Computed values

At the RPBE level, a hexagonal Na3RhAu2Sn3(11-21) slab (P-62m) (slab: large) (remark: relaxed again to a volume 9% larger than its try's) shows an E_ads(H) from RPBE of -0.22 eV, a CH3 adsorption energy (RPBE) of 0.86 eV and a RPBE ΔΔE_ads (H − CH3) of -1.08 eV.
At the DFT-r2SCAN level, hexagonal Pd5Te (P-62m) shows an average volume per atom of 15.9 A^3/atom.
At the DFT-r2SCAN level, a tetragonal NiPd3(110) slab (P4/nmm) shows an E_surf of 1.81 J/m2.
According to r2SCAN+rVV10, monoclinic DyICl2 (C2/m) has an average volume per atom of 34.1 A^3/atom.